CuInS₂ in #33 | r²SCAN + SOC | r2SCAN gap with the coupling: 0.38 eV [measured: CuInS2 (chalcopyrite): band gap = 1.5 eV (direct, rounded value)]
C₂HAgN₄O₂ in #14 | r²SCAN+rVV10 | energy of formation: 0.04 eV per atom
Cd3SnBr8 in R-3m | r²SCAN+rVV10 | electrons per atom (filled shells, Cd 4d): 10 | band centre from the valence band top (filled shells, Cd 4d): -8.25 eV | electrons per atom (filled shells, Sn 5s): 2.0 | band centre from the valence band top (filled shells, Sn 5s): -4.94 eV | electrons per atom (filled shells, Sn 5p): 1.5 | electrons per atom (filled shells, Br 4p): 5.5
Mo₅Fe in #65 | r²SCAN | energy of formation: 0.10 eV per atom